At the HSE06-D3(BJ)//r2SCAN+rVV10 with a ωB97M-V cluster correction level, the reaction SnCl2(g) + H* → SnHCl2* (insertion in a surface bond) at a surface Si atom on H:Si(001)-2×1 (A$_{cell}$ = 2.36 nm²) (remark: not checked against measurements) shows a reaction barrier with respect to the adsorbed initial state of 1.64 eV, a saddle-point energy relative to the reactant asymptote of 0.94 eV, a reverse barrier height of 1.49 eV and an overall reaction barrier, taken as the largest uphill energy difference from any earlier to any later state of 1.64 eV.